Ti4MoIr3 intermetallic (space group P4/mmm); PBEsol (remark: without LO-TO splitting); highest phonon wavenumber at q = 0 (without LO–TO splitting) 319 1/cm